amorphous InGaZnO4 of low density (4.75 g/cm³), Ga atom (bonded to 4 O at 1.78 to 1.86 Å), defect-free, quenched sample 3 / HSE06 on r2SCAN geometries (remark: such values missed their lab check; a learned potential made the glass) / gallium-71 quadrupolar coupling C_Q: -13.6 MHz